When RaU(PO4)2 in C2/c is calculated with r²SCAN+U, the hole mass (along b) is 13 m_e and the hole mass (along c) is 16 m_e.
When monoclinic LiAmC2O6 in C2/c, monoclinic is calculated with r²SCAN, the hole mass (at 12° from a) is 9.2 m_e, the hole mass (along b) is 14 m_e and the hole mass (at 12° from the normal to the ab plane) is 39 m_e.
When monoclinic Pm2CeCs2Se6 in C2/m, monoclinic is calculated with r²SCAN+rVV10, the hole mass (at 4° from a) is 1.0 m_e, the hole mass (along b) is 1.3 m_e and the hole mass (at 4° from the normal to the ab plane) is 7.8 m_e.
We ran r²SCAN on rhombohedral HfIn3Na3S8 in R-3m, rhombohedral and found that its hole mass (in the ab plane) is 0.77 m_e and its hole mass (along c) is 8.3 m_e.
We ran r²SCAN+rVV10 on monoclinic C16H15NOS in Cc, monoclinic and found that its hole mass (at 12° from [10−1]) is 6.1 m_e, its hole mass (at 21° from c) is 14 m_e and its hole mass (along b) is 26 m_e.
We ran r²SCAN+rVV10 on triclinic C16H16Cl2N4 in P-1, triclinic and found that its hole mass (at 17° from a) is 20 m_e and its hole mass (at 7° from [11−1]) is 31 m_e.
We ran r²SCAN on monoclinic LiK2BO3 in C2, monoclinic and found that its hole mass (at 2° from c) is 4.2 m_e and its hole mass (along b) is 40 m_e.
When monoclinic C14H20Br3IN2 in C2/c, monoclinic is calculated with r²SCAN+rVV10, the hole mass (at 3° from the normal to the bc plane) is 18 m_e, the hole mass (along b) is 33 m_e and the hole mass (at 3° from c) is 47 m_e.
When KSbS2 in C2/c is calculated with r²SCAN+rVV10, the hole mass (at 20° from a) is 0.57 m_e, the hole mass (along b) is 0.79 m_e and the hole mass (at 20° from the normal to the ab plane) is 2.0 m_e.
We ran r²SCAN on orthorhombic YBO3 (yttrium orthoborate) in Cmcm, orthorhombic and found that its hole mass (along c) is 0.95 m_e, its hole mass (along a) is 9.5 m_e and its hole mass (along b) is 14 m_e.
When C10H7FN2O2 in P21 is calculated with r²SCAN+rVV10, the hole mass (along a) is 18 m_e and the hole mass (along b) is 20 m_e.
We ran r²SCAN+rVV10 on monoclinic In2KRb3Br6 in C2/m, monoclinic and found that its hole mass (along b) is 5.1 m_e, its hole mass (at 16° from the normal to the ab plane) is 6.3 m_e and its hole mass (at 16° from a) is 15 m_e.
When Pb2Pt3O8 in C2/m is calculated with r²SCAN+rVV10, the hole mass (along a) is 0.77 m_e, the hole mass (normal to the ab plane) is 2.5 m_e and the hole mass (along b) is 5.3 m_e.
We ran r²SCAN+U on tetragonal MoVCrO6 in P42nm, tetragonal and found that its hole mass (in the ab plane) is 2.4 m_e and its hole mass (along c) is 3.4 m_e.
When hexagonal AgCrS2 (silver chromium disulfide) in P63/mmc, hexagonal is calculated with r²SCAN, the hole mass (in the ab plane) is 2.0 m_e and the hole mass (along c) is 1.4 m_e.
We ran r²SCAN+rVV10 on orthorhombic Mn3K2Te4 in Ibam, orthorhombic and found that its hole mass (along c) is 1.2 m_e, its hole mass (along b) is 2.3 m_e and its hole mass (along a) is 2.4 m_e.
We ran r²SCAN+rVV10 on rhombohedral ZrY3Cs3S8 in R-3m, rhombohedral and found that its hole mass (in the ab plane) is 0.63 m_e and its hole mass (along c) is 14 m_e.
When orthorhombic MnZnO3 in Pnma, orthorhombic is calculated with r²SCAN+U, the hole mass (along b) is 1.1 m_e, the hole mass (along c) is 3.4 m_e and the hole mass (along a) is 50 m_e.
When rhombohedral GdLiPo2 in R-3m, rhombohedral is calculated with r²SCAN+rVV10, the hole mass (in the ab plane) is 1.2 m_e and the hole mass (along c) is 0.25 m_e.
When monoclinic C12H12CoS in C2, monoclinic is calculated with r²SCAN+rVV10, the hole mass (along b) is 3.1 m_e.
We ran r²SCAN on Hf2ON2 in I4/mmm and found that its hole mass (in the ab plane) is 0.43 m_e.
When trigonal Cr2NaK3Br9 in P-3m1, trigonal is calculated with r²SCAN+U+rVV10, the hole mass (in the ab plane) is 1.9 m_e and the hole mass (along c) is 2.8 m_e.
We ran r²SCAN on hexagonal KCdCO3F in P-6c2, hexagonal and found that its hole mass (in the ab plane) is 7.6 m_e and its hole mass (along c) is 4.5 m_e.
We ran r²SCAN+U on triclinic SrMoP2O8 in P-1, triclinic and found that its hole mass (at 2° from a) is 14 m_e.